First-principles data

Compound & Theory & Remark & Thermodynamic energy threshold E_thr at 0 K [eV] \\
\hline
gas-phase electron-impact dissociative ionization e + CHFBr2 → CFBr2⁺ + H + 2e & r2SCAN-D4//ωB97X-D3(BJ) & - & 11.88 \\
the gas-phase ion-pair formation e⁻ + IF5 → IF4⁺ + F⁻ + e⁻ & CCSD(T)//ωB97X-D3(BJ) & not checked against measurements & 10.10 \\